Calculated properties

Crystal	Symmetry	System	Functional	Remark	Result
NpAl$_3$	Pm-3m	-	HSE	not the ground state	magnetic moment 0.9 Bohr magnetons per atom
Ni8Mg	I4/mmm	on the lattice of Ni8Al	MACE-MPA-0 (machine-learned potential)	-	incompressibility 190 GPa
MgMnCl$_4$	P2/m	-	GGA-PBEsol	-	magnetic moment 0.8 Bohr magnetons per atom
Pb$_4$SnSe$_4$Te	R3m	-	LDA	doubtful: it includes the strain energy of another functional's geometry	formation enthalpy -0.5 eV atom⁻¹
K2MnCl4Br2	I4/mmm	-	evGW0@r2SCAN	-	calculated E$_g$ 3.1 eV
ordered Rb$_2$Al$_{2.5}$In$_{0.5}$	Imm2	-1% biaxial strain in the (001) plane	HSE	-	calculated E$_g$ 0.3 eV
Y$_3$MoSe$_6$	R-3	-	r²SCAN	doubtful: it includes the strain energy of another functional's geometry	formation enthalpy -1.5 eV atom⁻¹
LuGa$_2$Al$_2$	I4/mmm	-1% biaxial strain in the (001) plane	r2SCAN-L	-	calculated E$_g$ 0.0 eV
In2Sc3GaN6	Pm	-	HSE	-	average distance from the In site to its 6 nearest neighbors 2.301 Å
Cr3Nb4N7	R-3m	at 6 GPa	r²SCAN	doubtful: two programs disagree under PBEsol	magnetic moment 0.6 Bohr magnetons per atom
Hf$_2$NbSn	Cmcm	-	PET-OMat-S (machine-learned potential)	-	shear modulus (VRH average) 51.17 GPa; E$_{Hill}$ 134.8 GPa; Poisson's ratio (Hill) 0.317; longitudinal sound velocity v$_l$ (polycrystalline) 4.099 km s⁻¹; transverse sound velocity v$_t$ of the polycrystalline aggregate 2.121 km s⁻¹; Debye characteristic temperature from elastic data 257.2 K
C$_9$H$_5$N	P-1	+1.5% biaxial strain in the (001) plane, other dimensions held	rVV10	-	conduction-band effective mass 2.12 m_e
ordered Mg$_{0.25}$Cd$_{0.75}$Te	I-42m	+1.5% biaxial strain in the (110) plane	PET-OMat-S (machine-learned potential)	-	strain energy E$_s$ 3.021 meV per atom; average in-plane stress (tensile positive) 0.883 GPa
Zn4S2SeTe	P3m1	-	GGA-PBEsol	-	formation enthalpy -0.6 eV atom⁻¹
Y$_3$PdIn$_5$	P-62m	+1.5% uniaxial strain along [1-100]	r²SCAN	-	calculated E$_g$ 0.0 eV
CS$_2$	Pbcn	at 6 GPa	HSE06+D3(BJ)	-	calculated E$_g$ 2.4 eV
ordered Ga$_{0.625}$Al$_{0.375}$As$_{0.125}$Sb$_{0.875}$	Pmm2	-	GGA-PBEsol	-	calculated minimum direct band gap 0.330 eV
InCu$_2$Sb	P4/mmm	-	HSE	doubtful: it includes the strain energy of another functional's geometry	formation enthalpy 0.2 eV atom⁻¹
KTlCdSiS$_4$	I222	-	GGA-PBEsol	doubtful	conduction-band effective mass 0.70 m_e
HfZrO2Se2	Pmm2	-	GGA-PBEsol	without LO-TO splitting	highest-frequency Γ mode without LO–TO splitting 474 cm-1
Mo2SnGe	R3m	-	r²SCAN	-	volume 17 Å3/atom
SrLa2SnO6	R3	+2% biaxial strain in the (0001) plane	GGA-PBEsol	-	calculated minimum direct band gap 3.514 eV
Al$_6$N$_2$P$_3$Sb	Pm	-	SCAN	-	D(E) averaged from about 0.4 eV below to about 0.4 eV above E$_F$ 0.079 states/eV per atom
CsSnH	P2$_1$/m	-	r²SCAN	without LO-TO splitting	highest-frequency Γ mode without LO–TO splitting 1544 cm-1